Calculated properties

crystal	symmetry	method	theoretical min. direct gap [eV]
VInO4-III	-	HSE06	4.71
orthorhombic CoSr2Se4	Pbcm	r2SCAN	0.26